First-principles data

Q: What does RPBE give for the (112) surface of LaMg6Zn2 (P4/mmm)?
A: The N2 adsorption energy using the revised PBE functional of Hammer, Hansen and Nørskov is -0.18 eV.

Task: estimate the RPBE result for the (10-10) surface of Ca2IrO4 (P-62m) (slab: large).
Answer: N2 adsorption energy using the revised PBE functional of Hammer, Hansen and Nørskov -0.08 eV